Relaxed structures from a DFT study of the reaction Si* + NbCl5(g) → [1 Nb in Si's place, with 1 Cl adsorbed]* + SiCl4(g) at a top Si atom (originally bonded to 4 O) on amorphous SiO2 with 1.4 free OH per nm²

They can include metastable forms and reference structures, such as a clean host or a free molecule. Learned potentials proposed many of the starting structures, and made any amorphous part.

A slab (ClH8NbO58Si28), relaxed in r2SCAN+rVV10 with the first 34 atoms held:
96
Lattice="12.0481 0 0 -0.1842 12.0409 0 0 0 30" pbc="T T F"
H 6.495 8.504 6
H 1.397 2.37 6.221
H 5.891 4.253 6.189
H 11.44 11.547 6.235
O 0.269 11.591 6.618
O 0.771 2.226 6.933
O 8.161 3.645 7.092
H 10.633 4.226 7.212
Si 6.606 3.958 7.436
Si 6.571 8.685 7.449
Si 0.771 0.764 7.654
O 7.192 10.182 7.744
H 2.94 4.14 7.884
Si 9.444 3.98 8.027
O 5.941 2.668 8.148
O 7.549 7.546 8.092
O 5.076 8.57 8.086
O 2.237 0.405 8.21
O 6.488 5.182 8.481
O 9.145 0.083 8.704
O 11.695 0.874 8.784
O 9.067 5.368 8.81
O 3.884 10.753 8.875
O 9.703 2.679 8.951
Si 7.654 6.183 8.968
Si 7.948 10.878 9.001
Si 3.326 0.06 9.346
Si 10.2 1.178 9.301
Si 4.285 9.267 9.312
O 8.806 9.659 9.647
O 2.968 8.441 9.835
O 6.863 11.426 10.101
O 5.329 9.28 10.562
O 2.308 11.819 10.685
Si 2.986 4.3 9.363
O 3.048 5.894 9.529
O 4.476 1.146 9.649
Si 5.342 2.5 9.629
O 4.349 3.704 10.007
O 1.758 3.668 10.236
O 7.357 6.41 10.542
O 6.622 2.577 10.606
Si 2.851 7.047 10.615
O 10.466 1.092 10.872
O 1.406 6.813 11.325
Si 9.117 9.483 11.281
O 9.151 3.229 11.579
O 4.097 7.114 11.662
Si 7.086 11.59 11.681
Si 7.724 2.482 11.755
Si 1.359 3.358 11.789
O 8.986 7.949 11.797
O 10.543 10.097 11.751
O 8.135 0.905 11.914
Si 10.464 2.308 11.937
O 11.796 3.206 11.875
Si 5.032 8.426 11.947
Si 7.676 6.99 12.019
O 7.975 10.314 12.082
Si 2.037 0.308 12.162
O 2.058 1.949 12.235
O 6.435 7.906 12.526
O 0.337 11.868 12.502
O 5.803 11.861 12.635
O 1.765 4.658 12.727
Si 1.257 6.225 12.84
O 4.264 9.41 12.953
Si 11.345 10.733 13.026
O 7.105 2.935 13.142
O 7.866 5.821 13.124
O 2.879 11.708 13.246
O 10.278 1.583 13.347
O 11.832 6.191 13.556
O 0.22 9.541 13.641
O 2.023 7.39 13.696
Si 3.654 10.483 13.99
O 10.237 11.322 14.129
Si 9.31 0.541 14.186
Si 6.274 0.004 14.267
O 7.706 11.678 14.338
Si 1.333 8.669 14.476
Si 7.344 2.596 14.713
Si 7.966 5.52 14.742
O 2.551 9.673 14.888
O 4.905 11.096 14.868
O 6.145 1.487 14.951
O 9.576 5.504 15.025
O 8.718 1.801 15.127
O 7.338 4.105 15.298
Nb 11.117 6.579 15.285
O 9.843 8.013 15.468
O 7.235 6.675 15.596
O 0.438 7.951 15.618
H 10.224 8.895 15.564
H 7.75 7.488 15.675
Cl 11.878 5.32 17.045

A slab (ClH8NbO58Si28), relaxed in r2SCAN+rVV10 with the first 34 atoms held:
96
Lattice="12.0481 0 0 -0.1842 12.0409 0 0 0 30" pbc="T T F"
H 6.495 8.504 6
H 1.397 2.37 6.221
H 5.891 4.253 6.189
H 11.44 11.547 6.235
O 0.269 11.591 6.618
O 0.771 2.226 6.933
O 8.161 3.645 7.092
H 10.633 4.226 7.212
Si 6.606 3.958 7.436
Si 6.571 8.685 7.449
Si 0.771 0.764 7.654
O 7.192 10.182 7.744
H 2.94 4.14 7.884
Si 9.444 3.98 8.027
O 5.941 2.668 8.148
O 7.549 7.546 8.092
O 5.076 8.57 8.086
O 2.237 0.405 8.21
O 6.488 5.182 8.481
O 9.145 0.083 8.704
O 11.695 0.874 8.784
O 9.067 5.368 8.81
O 3.884 10.753 8.875
O 9.703 2.679 8.951
Si 7.654 6.183 8.968
Si 7.948 10.878 9.001
Si 3.326 0.06 9.346
Si 10.2 1.178 9.301
Si 4.285 9.267 9.312
O 8.806 9.659 9.647
O 2.968 8.441 9.835
O 6.863 11.426 10.101
O 5.329 9.28 10.562
O 2.308 11.819 10.685
Si 2.97 4.305 9.364
O 3.025 5.897 9.54
Si 5.336 2.509 9.631
O 4.476 1.149 9.651
O 4.336 3.709 10.001
O 1.745 3.671 10.241
O 7.36 6.411 10.541
O 6.598 2.621 10.634
Si 2.84 7.053 10.626
O 10.479 1.092 10.87
O 1.398 6.828 11.349
Si 9.123 9.486 11.283
O 9.156 3.236 11.57
O 4.093 7.119 11.666
Si 7.095 11.598 11.676
Si 7.728 2.488 11.755
Si 1.354 3.363 11.797
O 8.991 7.951 11.793
O 10.549 10.099 11.765
O 8.137 0.915 11.859
Si 10.46 2.305 11.934
O 11.793 3.2 11.895
Si 5.034 8.427 11.946
Si 7.678 6.997 12.015
O 7.983 10.322 12.081
Si 2.047 0.315 12.163
O 2.063 1.956 12.237
O 6.438 7.909 12.518
O 0.349 11.873 12.508
O 5.821 11.875 12.643
O 1.751 4.665 12.737
Si 1.248 6.233 12.863
O 4.274 9.42 12.951
Si 11.37 10.728 13.031
O 7.86 5.82 13.115
O 7.165 2.906 13.179
O 2.896 11.719 13.246
O 10.257 1.57 13.339
O 11.831 6.216 13.596
O 0.254 9.538 13.634
O 2.043 7.386 13.715
Si 3.675 10.495 13.988
Si 9.349 0.523 14.223
O 10.284 11.315 14.163
Si 6.303 0.002 14.272
O 7.737 11.68 14.321
Si 1.365 8.676 14.485
Si 7.408 2.567 14.749
Si 7.924 5.528 14.727
O 2.579 9.684 14.894
O 4.927 11.102 14.87
O 6.193 1.473 14.988
O 9.509 5.635 15.081
O 8.772 1.765 15.193
O 7.406 4.078 15.331
Nb 11.079 6.692 15.298
O 9.895 8.174 15.339
O 7.018 6.671 15.421
H 10.27 9.062 15.407
O 0.478 7.98 15.642
H 6.753 6.551 16.334
Cl 11.705 5.519 17.183

A slab (ClH8NbO58Si28), relaxed in r2SCAN+rVV10 with the first 34 atoms held:
96
Lattice="12.0481 0 0 -0.1842 12.0409 0 0 0 30" pbc="T T F"
H 6.495 8.504 6
H 1.397 2.37 6.221
H 5.891 4.253 6.189
H 11.44 11.547 6.235
O 0.269 11.591 6.618
O 0.771 2.226 6.933
O 8.161 3.645 7.092
H 10.633 4.226 7.212
Si 6.606 3.958 7.436
Si 6.571 8.685 7.449
Si 0.771 0.764 7.654
O 7.192 10.182 7.744
H 2.94 4.14 7.884
Si 9.444 3.98 8.027
O 5.941 2.668 8.148
O 7.549 7.546 8.092
O 5.076 8.57 8.086
O 2.237 0.405 8.21
O 6.488 5.182 8.481
O 9.145 0.083 8.704
O 11.695 0.874 8.784
O 9.067 5.368 8.81
O 3.884 10.753 8.875
O 9.703 2.679 8.951
Si 7.654 6.183 8.968
Si 7.948 10.878 9.001
Si 3.326 0.06 9.346
Si 10.2 1.178 9.301
Si 4.285 9.267 9.312
O 8.806 9.659 9.647
O 2.968 8.441 9.835
O 6.863 11.426 10.101
O 5.329 9.28 10.562
O 2.308 11.819 10.685
Si 2.97 4.307 9.361
O 3.034 5.899 9.533
O 4.475 1.148 9.649
Si 5.333 2.509 9.63
O 4.331 3.708 10
O 1.742 3.682 10.239
O 7.354 6.409 10.542
O 6.588 2.624 10.635
Si 2.844 7.051 10.622
O 10.482 1.105 10.873
O 1.399 6.825 11.335
Si 9.118 9.489 11.286
O 9.145 3.254 11.536
Si 7.728 2.492 11.744
O 4.093 7.119 11.667
Si 7.094 11.603 11.675
O 8.14 0.919 11.842
Si 1.349 3.369 11.793
O 8.984 7.951 11.793
O 10.541 10.099 11.774
Si 10.449 2.333 11.921
O 11.786 3.222 11.884
Si 5.033 8.428 11.946
Si 7.677 6.991 12.016
O 7.971 10.319 12.082
Si 2.04 0.317 12.16
O 2.054 1.961 12.232
O 6.435 7.904 12.53
O 0.342 11.879 12.5
O 5.815 11.89 12.632
O 1.744 4.669 12.738
Si 1.243 6.238 12.85
O 4.276 9.421 12.952
Si 11.359 10.741 13.039
O 7.868 5.824 13.126
O 7.178 2.904 13.175
O 2.889 11.721 13.245
O 10.219 1.647 13.345
O 11.811 6.227 13.563
O 0.259 9.555 13.63
O 2.028 7.393 13.705
Si 3.67 10.498 13.986
O 10.283 11.383 14.133
Si 9.341 0.561 14.219
Si 6.294 0.02 14.261
O 7.731 11.711 14.304
Si 1.356 8.687 14.478
Si 7.393 2.578 14.75
Si 7.919 5.531 14.748
O 2.579 9.682 14.894
O 4.927 11.107 14.861
O 6.174 1.488 14.978
O 9.516 5.617 15.084
O 8.755 1.781 15.217
O 7.38 4.088 15.324
Nb 11.089 6.689 15.273
Cl 9.613 8.523 15.448
H 7.298 7.517 15.507
O 7.026 6.596 15.565
O 0.47 7.959 15.628
O 11.664 5.641 16.723
H 11.122 4.894 17.001
